AlCu$_{2}$InO$_{4}$ in P2/m, No. 10 by PBEsol -> average electron effective mass 0.57 m₀
Mo$_{2}$Ta in Fd$\bar{3}$m, No. 227 by rMS-RPBEl -> formation energy from the elements 0.07 eV atom⁻¹
Sr2Ir4InGe3 in P-4m2, on the lattice of Ca2Ir4InGe3 by r2SCAN -> electronic density of states near the Fermi level (within about 0.2 eV) 0.414 states/eV per atom
CdI2, sheet by PBEsol -> electron affinity χ 3.86 eV